DFT results

According to PET-MAD-S 1.6 (machine-learned potential), triclinic PbGeSi14C4 (P1) has a modulus of rigidity (Hill average) of 70.14 GPa, an E_Hill of 173.1 GPa, a highest phonon frequency at q = 0 for the cell used in the calculation of 728.5 cm⁻¹, a mixing enthalpy with respect to Cm GeSi7C2 and Cm PbSi7C2 of 2.020 meV atom⁻¹, a polycrystalline Poisson's ratio ν (Hill average) of 0.234 and an isotropic aggregate VP of 7.503 km/s.